## the gas-phase reaction Al(CH3)3 + SiH(OSiH3)3 → AlH(CH3)2 + Si(CH3)(OSiH3)3, second reactant: a molecular model of a hydride; surface modeled: silica
transition-state theory with Eckart tunneling on r2SCAN-D4//ωB97X-D3(BJ) results
remark: not checked against measurements
log10 of the bimolecular rate constant in cm³/(molecule·s) at 100 °C (high-pressure limit): -25.8
log10 of the bimolecular rate constant in cm³/(molecule·s) at 200 °C (high-pressure limit): -23.7
log10 of the bimolecular rate constant in cm³/(molecule·s) at 300 °C (high-pressure limit): -22.3
log10 of the bimolecular rate constant in cm³/(molecule·s) at 400 °C (high-pressure limit): -21.3

## the gas-phase protolysis MoO2Cl2 + H2O2 → MoO2(OOH)Cl + HCl
transition-state theory with Eckart tunneling on ωB97M-V//ωB97X-D3(BJ) results
remark: this method missed its lab check on rates
log10 of the bimolecular rate constant in cm³/(molecule·s) at 100 °C (high-pressure limit): -21.0
log10 of the bimolecular rate constant in cm³/(molecule·s) at 200 °C (high-pressure limit): -19.6
log10 of the bimolecular rate constant in cm³/(molecule·s) at 300 °C (high-pressure limit): -18.7
log10 of the bimolecular rate constant in cm³/(molecule·s) at 400 °C (high-pressure limit): -18.0

## gas-phase reaction Hf(N(CH3)2)4 + cyclo[NHSiH2NHSiH2] → Hf(NHSiH2NHSiH2N(CH3)2)(N(CH3)2)3, second reactant: a molecular model of a silazane ring of two Si; surface modeled: silicon nitride
transition-state theory with Eckart tunneling on ωB97M-V//ωB97X-D3(BJ) results
remark: not checked against measurements; a structure keeps a stray imaginary mode; overstated, as the saddle lies below the reactants
log10 of the bimolecular rate constant in cm³/(molecule·s) at 100 °C (high-pressure limit): -9.6
log10 of the bimolecular rate constant in cm³/(molecule·s) at 200 °C (high-pressure limit): -9.7
log10 of the bimolecular rate constant in cm³/(molecule·s) at 300 °C (high-pressure limit): -10.5
log10 of the bimolecular rate constant in cm³/(molecule·s) at 400 °C (high-pressure limit): -11.4

## the gas-phase ligand exchange B(CH3)3 + Si2H6 → BH(CH3)2 + CH3SiH2SiH3
transition-state theory with Eckart tunneling on r2SCAN-D4//ωB97X-D3(BJ) results
remark: not checked against measurements
log10 of the bimolecular rate constant in cm³/(molecule·s) at 100 °C (high-pressure limit): -30.1
log10 of the bimolecular rate constant in cm³/(molecule·s) at 200 °C (high-pressure limit): -26.9
log10 of the bimolecular rate constant in cm³/(molecule·s) at 300 °C (high-pressure limit): -24.7
log10 of the bimolecular rate constant in cm³/(molecule·s) at 400 °C (high-pressure limit): -23.2

## gas-phase protolysis RhCp(CO)2 + HCOOH → Rh(HCOO)(CO)2 + CpH
transition-state theory with Eckart tunneling on r2SCAN-D4//ωB97X-D3(BJ) results
remark: the same calculation in ωB97M-V missed its lab check on rates; part of the path wasn't followed, so the barrier may be higher
log10 of the bimolecular rate constant in cm³/(molecule·s) at 100 °C (high-pressure limit): -24.7
log10 of the bimolecular rate constant in cm³/(molecule·s) at 200 °C (high-pressure limit): -22.7
log10 of the bimolecular rate constant in cm³/(molecule·s) at 300 °C (high-pressure limit): -21.3
log10 of the bimolecular rate constant in cm³/(molecule·s) at 400 °C (high-pressure limit): -20.3

## gas-phase oxidative addition MoCp(CO)(NO) + CH4 → MoH(CH3)Cp(CO)(NO)
transition-state theory with Eckart tunneling on r2SCAN-D4//ωB97X-D3(BJ) (ωB97X-V for some structures) results
remark: the same calculation in ωB97M-V missed its lab check on rates; may be far slower at low pressure
log10 of the bimolecular rate constant in cm³/(molecule·s) at 100 °C (high-pressure limit): -11.6
log10 of the bimolecular rate constant in cm³/(molecule·s) at 200 °C (high-pressure limit): -11.9
log10 of the bimolecular rate constant in cm³/(molecule·s) at 300 °C (high-pressure limit): -12.1
log10 of the bimolecular rate constant in cm³/(molecule·s) at 400 °C (high-pressure limit): -12.2

## the gas-phase protolysis TaF5 + (CH3)3CNH2 → Ta((CH3)3CNH)F4 + HF
transition-state theory with Eckart tunneling on r2SCAN-D4//ωB97X-D3(BJ) results
remark: the same calculation in ωB97M-V missed its lab check on rates; the pair may be trapped as a complex
log10 of the bimolecular rate constant in cm³/(molecule·s) at 100 °C (high-pressure limit): -20.7
log10 of the bimolecular rate constant in cm³/(molecule·s) at 200 °C (high-pressure limit): -19.4
log10 of the bimolecular rate constant in cm³/(molecule·s) at 300 °C (high-pressure limit): -18.4
log10 of the bimolecular rate constant in cm³/(molecule·s) at 400 °C (high-pressure limit): -17.7

## the gas-phase silylation AlH(CH3)2 + SiH4 → AlH(SiH3)(CH3) + CH4
transition-state theory with Eckart tunneling on PW6B95-D3(BJ)//ωB97X-D3(BJ) results
remark: not checked against measurements
log10 of the bimolecular rate constant in cm³/(molecule·s) at 100 °C (high-pressure limit): -29.6
log10 of the bimolecular rate constant in cm³/(molecule·s) at 200 °C (high-pressure limit): -26.1
log10 of the bimolecular rate constant in cm³/(molecule·s) at 300 °C (high-pressure limit): -23.7
log10 of the bimolecular rate constant in cm³/(molecule·s) at 400 °C (high-pressure limit): -22.0

## gas-phase silylation Cu(Me-amd) + SiH4 → Cu(SiH3) + HMe-amd, HMe-amd: N,N'-dimethylacetamidine, Me-amd: N,N'-dimethylacetamidinate
transition-state theory with Eckart tunneling on CCSD(T)//ωB97X-D3(BJ) results
remark: not checked against measurements; overstated, as the saddle lies below the reactants; the pair may be trapped as a complex; its basis overbinds saddles with such heavy atoms, so the barrier is probably too low
log10 of the bimolecular rate constant in cm³/(molecule·s) at 100 °C (high-pressure limit): -11.7
log10 of the bimolecular rate constant in cm³/(molecule·s) at 200 °C (high-pressure limit): -12.1
log10 of the bimolecular rate constant in cm³/(molecule·s) at 300 °C (high-pressure limit): -12.3
log10 of the bimolecular rate constant in cm³/(molecule·s) at 400 °C (high-pressure limit): -12.4

## gas-phase reaction MoOF4 + Si(OH)2(OSiH3)2 → MoO(OSi(OH)(OSiH3)2)F3 + HF, second reactant: a molecular model of a geminal silanol; surface modeled: silica
transition-state theory with Eckart tunneling on r2SCAN-D4//ωB97X-D3(BJ) (ωB97X-V for some structures) results
remark: not checked against measurements
log10 of the bimolecular rate constant in cm³/(molecule·s) at 100 °C (high-pressure limit): -16.2
log10 of the bimolecular rate constant in cm³/(molecule·s) at 200 °C (high-pressure limit): -16.1
log10 of the bimolecular rate constant in cm³/(molecule·s) at 300 °C (high-pressure limit): -16.1
log10 of the bimolecular rate constant in cm³/(molecule·s) at 400 °C (high-pressure limit): -16.1

## gas-phase reaction SiCl(CH3)3 + HI → SiI(CH3)3 + HCl
transition-state theory with Eckart tunneling on ωB97M-V//ωB97X-D3(BJ) results
remark: this method missed its lab check on rates
log10 of the bimolecular rate constant in cm³/(molecule·s) at 100 °C (high-pressure limit): -35.2
log10 of the bimolecular rate constant in cm³/(molecule·s) at 200 °C (high-pressure limit): -30.5
log10 of the bimolecular rate constant in cm³/(molecule·s) at 300 °C (high-pressure limit): -27.4
log10 of the bimolecular rate constant in cm³/(molecule·s) at 400 °C (high-pressure limit): -25.2

## gas-phase reaction WCl5 + Si(NH2)4 → W(NHSi(NH2)3)Cl4 + HCl, second reactant: a molecular model of an amino group; surface modeled: silicon nitride
transition-state theory with Eckart tunneling on PW6B95-D3(BJ)//ωB97X-D3(BJ) (ωB97X-V for some structures) results
remark: not checked against measurements; another of the model's groups binds in the highest saddle, which may lie too low; a far lower saddle may exist; overstated, as the saddle lies below the reactants; strong spin-orbit coupling is left out
log10 of the bimolecular rate constant in cm³/(molecule·s) at 100 °C (high-pressure limit): -13.6
log10 of the bimolecular rate constant in cm³/(molecule·s) at 200 °C (high-pressure limit): -14.1
log10 of the bimolecular rate constant in cm³/(molecule·s) at 300 °C (high-pressure limit): -14.4
log10 of the bimolecular rate constant in cm³/(molecule·s) at 400 °C (high-pressure limit): -14.6

## vapor-phase reaction of Cu(acac)2 with Zn(C2H5)2 to form Cu(C2H5)(acac) and Zn(C2H5)(acac), acac: acetylacetonate
transition-state theory with Eckart tunneling on PBE0-D3(BJ)//ωB97X-D3(BJ) results
remark: not checked against measurements; overstated, as the saddle lies below the reactants
log10 of the bimolecular rate constant in cm³/(molecule·s) at 100 °C (high-pressure limit): -14.0
log10 of the bimolecular rate constant in cm³/(molecule·s) at 200 °C (high-pressure limit): -14.5
log10 of the bimolecular rate constant in cm³/(molecule·s) at 300 °C (high-pressure limit): -14.7
log10 of the bimolecular rate constant in cm³/(molecule·s) at 400 °C (high-pressure limit): -14.9

## gas-phase oxidative addition RhCp(CO) + CH4 → RhH(CH3)Cp(CO)
transition-state theory with Eckart tunneling on PW6B95-D3(BJ)//ωB97X-D3(BJ) results
remark: the same calculation in ωB97M-V missed its lab check on rates; overstated, as the saddle lies below the reactants; may be far slower at low pressure
log10 of the bimolecular rate constant in cm³/(molecule·s) at 100 °C (high-pressure limit): -11.2
log10 of the bimolecular rate constant in cm³/(molecule·s) at 200 °C (high-pressure limit): -11.6
log10 of the bimolecular rate constant in cm³/(molecule·s) at 300 °C (high-pressure limit): -11.8
log10 of the bimolecular rate constant in cm³/(molecule·s) at 400 °C (high-pressure limit): -11.9

## the gas-phase ligand exchange GeCl4 + Zn(C2H5)2 → GeCl3CH2CH3 + Zn(C2H5)Cl
transition-state theory with Eckart tunneling on ωB97M-V//ωB97X-D3(BJ) results
remark: not checked against measurements
log10 of the bimolecular rate constant in cm³/(molecule·s) at 100 °C (high-pressure limit): -24.6
log10 of the bimolecular rate constant in cm³/(molecule·s) at 200 °C (high-pressure limit): -22.7
log10 of the bimolecular rate constant in cm³/(molecule·s) at 300 °C (high-pressure limit): -21.4
log10 of the bimolecular rate constant in cm³/(molecule·s) at 400 °C (high-pressure limit): -20.5

## the gas-phase oxygen transfer Pt(CH3)2(cod) + N2O → PtO(CH3)2(cod) + N2, cod: 1,5-cyclooctadiene
transition-state theory with Eckart tunneling on PW6B95-D3(BJ)//ωB97X-D3(BJ) results
remark: the same calculation in ωB97M-V missed its lab check on rates
log10 of the bimolecular rate constant in cm³/(molecule·s) at 100 °C (high-pressure limit): -40.9
log10 of the bimolecular rate constant in cm³/(molecule·s) at 200 °C (high-pressure limit): -34.9
log10 of the bimolecular rate constant in cm³/(molecule·s) at 300 °C (high-pressure limit): -31.0
log10 of the bimolecular rate constant in cm³/(molecule·s) at 400 °C (high-pressure limit): -28.2